Computed values

When Cu at the Sn position in monoclinic SnGe6Se3Te4 [Cm] (substitution level 1/4) is calculated with HSE06 (remark: doubtful: it includes the strain energy of another functional's geometry), the substitution energy is 0.36 eV.

We ran rev-vdW-DF2 on Y at the La position in tetragonal LaRhBN [P4/nmm] (substitution level 1/8) (remark: doubtful: it includes the strain energy of another functional's geometry) and found that its substitution energy is -0.18 eV.

When Cd substituting for In in In2Se [P63/mmc] (1 in 16) is calculated with r²SCAN, the substitution energy is -0.14 eV.

We ran r2SCAN+rVV10 on Pd substituting for Co (next to 6 Co, 1 Mg and 7 Ti) in MgTi3Co4 [R-3m] (1 in 16) (remark: doubtful: it includes the strain energy of another functional's geometry) and found that its substitution energy is -0.32 eV.

We ran HSE06 on Hg at the Ga position in hexagonal LaCu2Ga3 [P6/mmm] (substitution level 1/18) and found that its substitution energy is 0.50 eV.

We ran HSE06 on W at the Hf position (8-fold site) in hexagonal Hf5Ge3 [P6_3/mcm] (substitution level 1/20) and found that its substitution energy is 1.04 eV.

When Pd at the Au position in triclinic Au2Cu13 [P-1] (substitution level 1/4) is calculated with r2SCAN+SOC (remark: doubtful: it includes the strain energy of another functional's geometry), the substitution energy is -0.28 eV.

When Sn at the Zn position in wurtzite zinc selenide [P6_3mc] (substitution level 1/18) is calculated with SevenNet-0 (machine-learned potential), the substitution energy is 1.22 eV.

We ran PBEsol on Zn at the Ag position (site 4 of 4) in monoclinic Ag4HgGe2S7 [Cc] (substitution level 1/8) and found that its substitution energy is -0.29 eV.

When F at the C position in rhombohedral nickel carbide [R-3c] (substitution level 1/8) is calculated with PET-MAD-S 1.6 (machine-learned potential), the substitution energy is 0.30 eV.

We ran r²SCAN on Ag at the Pd position (site 1 of 7) in orthorhombic Pd14ZnAs [Amm2] (substitution level 1/28) and found that its substitution energy is -0.22 eV.

We ran PET-MAD-S 1.6 (machine-learned potential) on Al substituting for Sn (site 1 of 3) in Ba2AgIn3Sn4 [C222] (1 in 12) and found that its substitution energy is 0.12 eV.